ordered Sn0.5Ge0.5O2 (C2/m), (001) face, 7.4 Å slab / PBEsol / surface formation energy: 0.6 J/m2
Co4FeNi4 (I4/mmm), (001) face, 5.2 Å slab / r²SCAN / work function Φ: 4.6 eV
AlCo2SbTa2 (I-42d) / SevenNet-l3i5 (machine-learned potential) / stiffness matrix element C44: 36.64 GPa / Hill-averaged Poisson ratio: 0.362 / vL (polycrystal): 4.567 km/s / polycrystalline transverse sound velocity: 2.126 km/s / Debye characteristic temperature from elastic data: 277.0 K
Pb3S8Sn3Zn2 (Cm) / PET-MAD-S 1.6 (machine-learned potential) / formation energy from the elements: -0.6 eV per atom